First-principles data

PBEsol predicts that Ti₂Fe₂Rh₂SiAl [P4̄m2, No. 115] (constrained to the Ti₂Fe₂Rh₂GaAl lattice) has a bulk modulus K of 208 GPa.